{"formula": "Mg₂RuSn", "sg": "P6₃/mmc", "case": "neutral Mg-on-Ru antisite (Mg_Ru), 32-atom supercell, referenced to the pure elements", "xc": "r2SCAN+rVV10", "defect formation energy [eV]": 0.72}
{"formula": "CdSe₄Y₂", "sg": "I4₁/amd", "xc": "GGA-PBEsol", "cell length a [Å]": 8.215, "unit-cell edge length c [Å]": 11.60}
{"formula": "AlGaIn₄Sb₆", "sg": "Pmm2", "xc": "vdW-DF2", "remark": "doubtful", "D(E) averaged from about 0.4 eV below to about 0.4 eV above EF [states/eV per atom]": 0.469}
{"formula": "Ba2SnSiS6", "sg": "C2", "xc": "HSE", "average distance from Si to its 4 nearest neighbors [Å]": 2.135, "average distance from Sn to its 4 nearest neighbors [Å]": 2.379}
{"formula": "BeCdSe₂", "sg": "I-42d", "case": "(110) slab, slab thickness = 8.0 Å", "xc": "vdW-DF-cx", "conduction band minimum below the vacuum level [eV]": 3.81}
{"formula": "Ni2Si", "sg": "P4/nmm", "case": "(100) surface, 11.9 Å film", "xc": "HSE03", "D(E) averaged from about 0.2 eV below to about 0.2 eV above EF [states/eV per atom]": 0.234}
{"formula": "delta-AuSn", "sg": "P63/mmc", "xc": "MS0", "D(E) averaged from about 0.4 eV below to about 0.4 eV above EF [states/eV per atom]": 0.310}
{"formula": "AlCo₃Ti₂", "sg": "P4/mmm", "case": "neutral Al-on-Ti antisite (Al_Ti), 24-atom supercell", "xc": "GGA-PBEsol", "D(E) averaged from about 0.4 eV below to about 0.4 eV above EF [states/eV per atom]": 0.763, "electron spin polarization in an energy window around EF [%]": 20.42, "net μ_spin per cell [Bohr magnetons]": 6.449, "highest spin moment of any atom [Bohr magnetons]": 0.773}